Simulation summary

monoclinic HfO2 (P21/c), In on Hf's site next to La on Hf's site, charge -1, spin 1/2, about C1 symmetry, nucleus: Hf with 7 O at 2.01 to 2.34 Å, 2.17 Å from the atom with the most spin | HSE (remark: this charge is never the stable one) | spin-up minus spin-down electron count in the atom's Voronoi cell: -0.016 electrons | s contribution to the site's PAW-sphere spin magnetisation: -0.001 electrons | p contribution to the site's PAW-sphere spin magnetisation: -0.001 electrons | d-orbital spin population in the atom's PAW sphere: -0.017 electrons